First-principles data

Crystal & Symmetry & System & Theory & Average volume per atom [A^3/atom] \\
\hline
Cd3Zn3SeTe5 & P3m1 & at 2 GPa & r2SCAN0 & 29.4 \\
Sr2LuPO6 & Fm-3m & - & SevenNet-0 (machine-learned potential) & 12.1 \\
rhombohedral AlGaSnI$_6$ & #146 & +1% uniaxial strain parallel to [1$\bar{1}$00] & HSE06+D3(BJ) & 38.5 \\
BeZnS2 & P-4m2 & +3% uniaxial strain along [001] & optB88-vdW & 17.3 \\
tetragonal Bi$_3$O$_4$I & #123 & - & LDA & 18.7 \\
tetragonal ZrAuAl$_5$ & #123 & - & HISS & 17.6 \\
V4AlZn5 & P1 & - & HISS & 13.8 \\
rhombohedral B$_2$PSb & #160 & (0001) in-plane biaxial strain of +1.5% & PBEsol & 15.1 \\
kesterite Ag$_2$ZnSnTe$_4$ & - & (001) in-plane biaxial strain of +0.75% & SOGGA & 30.9 \\
orthorhombic CdZn$_3$S$_4$ & #25 & - & PET-OMat-S+D3(BJ) (machine-learned potential) & 20.8 \\
YCoC2 & Amm2 & - & PET-OMAD-S (machine-learned potential) & 11.6 \\
CsKRb2Mg4P4 & I4mm & - & r2SCAN & 27.1 \\
monoclinic InGaSTe$_2$ & #9 & (001) in-plane biaxial strain of -0.5% & PBEsol & 30.1 \\
cubic FeCoAl$_2$ & #225 & at p = 10 GPa & MS2 & 10.9 \\
tetragonal Sr$_2$AgO$_4$ & #139 & - & MS-PBEl & 14.9 \\
tetragonal CaPtBN & #129 & - & r2SCAN & 13.6 \\